| Crystal | System | Method | Remark | Result |
|---|---|---|---|---|
| amorphous Si3N4 slab with 4.3 F/nm² and 4.3 NH/nm² on its surface | surface N atom (bonded to H and 2 Si, and to B of the adsorbate; 0.8 Å below the adsorbate-free surface's top heavy atom) beside intact adsorbed BCl3, coverage 0.86 per nm² | HSE06 ΔSCF on r2SCAN+rVV10 geometries | its lab check passed, but had no case like this; one small patch, and a learned potential made the glass; the surface is metastable, as it has a lower form | N 1s BE (vs. E_vac of the adsorbate-free surface, one-point calibration to experiment) 404.31 eV; N 1s CLS relative to the substrate component 1.40 eV |
| pristine monoclinic HfO2(-111) | N atom (bonded to 2 C and Si, and to Hf of the surface; one of 2 alike) of intact adsorbed SiH(NMe2)3, coverage 0.76 per nm² | HSE06 ΔSCF on r2SCAN+rVV10 geometries | its lab check passed, but had no case like this | N 1s BE (vs. E_vac of the adsorbate-free surface, one-point calibration to experiment) 404.01 eV |
| bare AlN(10-10) surface | surface N atom (bonded to 3 Al, and to Ge of the adsorbate; level with the adsorbate-free surface's top heavy atom) beside reacted GeH4 (split into GeH3 (on N) and H (on Al)), coverage 1.08 per nm² | HSE06 ΔSCF on r2SCAN+rVV10 geometries | its lab check passed, but had no case like this; other products may be lower | N 1s BE (vs. E_vac of the adsorbate-free surface, one-point calibration to experiment) 402.08 eV; N 1s CLS relative to the substrate component 0.96 eV |
| bare TiN(100) surface | surface N atom (bonded to 5 Ti, and to Si of the adsorbate; 0.2 Å above the adsorbate-free surface's top heavy atom) beside the adsorbed product of the step SiH2(NHtBu)2 → SiH2(NHtBu)* + NHtBu*, coverage 0.86 per nm² | PBEsol ΔSCF on r2SCAN+rVV10 geometries | its lab check passed, but had no case like this; the program warned about the relaxation's electronic state; the product may have lower forms | binding energy of the N 1s photoemission line (zero at the Fermi level, calibrated using one measured line) 397.90 eV; N 1s CLS relative to the substrate component 0.47 eV |